DFT results

Al25 N27 Y2 in Imm2
functional: DFT-r2SCAN
net spin moment: 0.0 Bohr magnetons per atom